Calculated properties

compound & case & functional & remark & result \\
\hline
V_O in amorphous In-Ga-Zn-O (In:Ga:Zn = 10:1:1 at. ratio) & 177-atom sample no. 6 & DFT-HSE06 & a learned potential made the glass; not checked against measurements; the RPA puts such levels lower in energy; corrected for the glass's own relaxation & thermodynamic (+2/0) level measured downwards from the conduction band minimum, with the site optimized separately for each charge state -0.52 eV \\
hydrogen-passivated Si(100)-2×1 surface with a single H on every dimer atom & surface Si atom (bonded to 3 Si, and to Si of the adsorbate; level with the adsorbate-free surface's top heavy atom) beside the adsorbed product of the step Si-H* + SiHCl3 → Si-SiHCl2* + HCl, coverage 0.85 per nm² & r2SCAN+rVV10 & the product may have lower forms & smallest bond length d(Si–Si) 2.36 Å; length of the longest silicon–silicon bond 2.41 Å; Si–Si bond distance to the adsorbed species 2.34 Å \\
Pca2₁ Hf0.5Zr0.5O2 with 6.25% B on cation sites, compensated by vacancies on 1.56% of O sites & stress-free, one quasi-random Hf15Zr15B2O63 cell, uniform polarization reversal with oxygen crossing the cation planes, through Pbcm & DFT-r2SCAN & the same calculation in r2SCAN+rVV10 missed its lab check; real films switch at far lower fields & homogeneous-switching coercive field from the path's steepest slope, forward 32.5 MV/cm; backward-switching intrinsic Ec, from the steepest gradient of the energy–polarization path 20.1 MV/cm \\
elementary step O3* + * → O2* + O* on Ni(111) & - & optB88-vdW//rev-vdW-DF2 & not checked against measurements; a stray imaginary mode, so a lower structure may lie near & energy of reaction with all species adsorbed separately -2.51 eV \\
(2,4-dimethylpentadienyl)(ethylcyclopentadienyl)ruthenium adsorbed on amorphous SiO2 with 4.1 F per nm² & coverage 0.69 per nm², intact & r2SCAN+rVV10 & one small patch, and a learned potential made the glass; the surface is metastable, as it has a lower form & closest nonbonded contact between adsorbate H and surface F 2.37 Å; largest Δd(Ru-C) on adsorption 0.049 Å; largest change in C-C bond length on adsorption 0.012 Å \\
monoclinic P21/c Hf0.5Zr0.5O2 doped with 6.25% Si on the cation sites & clamped to the polar phase's (001) plane at -3% biaxial strain, in its own lowest orientation, one quasi-random Hf15Zr15Si2O64 cell & DFT-r2SCAN & not checked against measurements; the monoclinic phase is strongly distorted & shortest cell edge in the pseudocubic setting 4.883 Å; pseudocubic lattice parameter bpc, with apc ≤ bpc ≤ cpc 5.160 Å; length of the longest pseudocubic cell edge 5.459 Å \\
gaseous H2Se & name: hydrogen selenide & CCSD(T)//ωB97X-D3(BJ) & not checked against measurements & ionization energy (adiabatic) 9.78 eV \\
Ag_Mo substitutional defect at the (112) symmetric [1-10]-tilt grain boundary in C11b MoSi2 & substituting on the most compressed Mo site, one solute atom per 0.82 nm² & DFT-r2SCAN & not checked against measurements & ΔE_seg from a substitutional site in bulk MoSi2 (negative = attractive) -0.68 eV \\